Calculated properties

We ran DFT (r2SCAN) on the (1 0 0) face of Au₃Al (Pm3̄m) and found that its surface energy γ is 0.68 J m-2.
We ran DFT (r2SCAN) on the (111) surface of AuCu3-type YTl3 (Pm-3m) and found that its surface energy γ is 0.55 J m-2.